Within DFT (r2SCAN), PaZnGe₂ (space group P4/mmm, no. 123) is found to have a net magnetic moment of 0.00 μB/atom.
ordered AgIn₀.₁₂₅Ga₀.₈₇₅O₂ (space group P1, no. 1) was studied in r2SCANh, where its net magnetic moment equals 0.00 μB/atom.